- Al0.75Sc0.25N:Ca,Si (2.08 and 2.08 cat%, respectively), layered hexagonal structure with the layers fixed flat, stress-free, one quasi-random Al34Sc12SiCaN48 cell: LDA (remark: not checked against measurements) a 3.388 Å, unit-cell parameter c 4.204 Å
- ordered Hf0.5Zr0.5O2 [P-1], tungsten-for-zirconium substitution (W_Zr), an ordered alloy: r2SCAN (remark: the spin is unsure) number of unpaired electrons (q = -4) 0.0
- amorphous In-Ga-Zn-O (In:Ga:Zn = 10:1:1), O atom (bonded to 3 In at 2.08 to 2.14 Å), defect-free, quenched sample 6: r2SCAN with semicore states (remark: such values missed their lab check; a learned potential made the glass; the sign means little, as η is near 1) ¹⁷O quadrupole coupling constant (C_Q) -5.16 MHz
- amorphous In-Ga oxide (In:Ga = 3:1), Ga atom (bonded to 4 O; 2.89 Å from the defect) at an O vacancy (charge 0; the missing O was bonded to 4 In; nearest metals In at 1.7 Å, In at 2.3 Å, In at 2.6 Å, In at 2.7 Å and Ga at 2.9 Å): r2SCAN (remark: not checked against measurements; a learned potential made the glass; it may ionize in a larger cell; with the core hole its sign may differ) Ga 1s XPS binding energy shift (initial-state approximation) referenced to the mean of all Ga sites in the defect-free film 0.15 eV, initial-state chemical shift of the Ga 1s XPS binding energy from the same atom's defect-free value -0.01 eV
- nickel monosilicide [Pnma], rhodium diffusion via vacancies, starting from Rh on Si's site and a vacancy of Si, whose lowest pair has Rh moved to Ni's site, axes b < a < c: PBEsol on r2SCAN geometries (remark: not checked against measurements; an upper bound; activation energies built on it missed their lab check) diffusion barrier along [010] 1.12 eV, upper bound on the migration barrier for three-dimensional diffusion 1.67 eV, maximum saddle-point energy of the dopant-moving jumps, with the lowest dopant–vacancy pair as zero 0.98 eV
- a free-standing (-111) film of 6 cation layers cut from monoclinic (P21/c) Hf0.5Zr0.5O2, Hf and Zr in alternate planes, with 2 H2O taken up on each face, doped with 1 Ge for Hf per 44 Å² cell, dopants in the second cation layer at the face with the higher vacuum level before doping: PBEsol on r2SCAN+rVV10 geometries (remark: the same calculation in r2SCAN+rVV10 missed its lab check) ΔE_seg(Ge) relative to the middle of the film, < 0 if favorable -0.124 eV per Ge
- Mg-Mo co-doped Pbcn HfO2 (3.12 cat.% Mg, 3.12 cat.% Mo), stress-free, one quasi-random Hf30MgMoO64 cell: HSE06 on r2SCAN+rVV10 geometries (remark: not checked against measurements) E_HOMO − E_HOMO(polar Pca2_1 phase), anion-aligned -0.33 eV, lowest unoccupied level relative to that of the polar Pca21 phase, aligned at the anions 0.23 eV
- near-interface V_Mo in a-HfO2/1L MoS2, 3.0 Å into the monolayer MoS2 from interface 1, at a site bonded to 6 S: r2SCAN+rVV10 (remark: one site in one model; includes a wider rearrangement of the stack; the carrier is trapped on other atoms nearby; not converged with the cell's size; the same calculation in HSE06 missed its lab check) spacing of the (q/q−1) and (q+1/q) charge transition levels, U_eff = ε(q/q−1) − ε(q+1/q), at q = +3 0.46 eV, spacing of the (q/q−1) and (q+1/q) charge transition levels, U_eff = ε(q/q−1) − ε(q+1/q), at q = +2 0.10 eV, spacing of the (q/q−1) and (q+1/q) charge transition levels, U_eff = ε(q/q−1) − ε(q+1/q), at q = +1 0.45 eV, spacing of the (q/q−1) and (q+1/q) charge transition levels, U_eff = ε(q/q−1) − ε(q+1/q), at q = 0 0.03 eV, spacing of the (q/q−1) and (q+1/q) charge transition levels, U_eff = ε(q/q−1) − ε(q+1/q), at q = -1 0.02 eV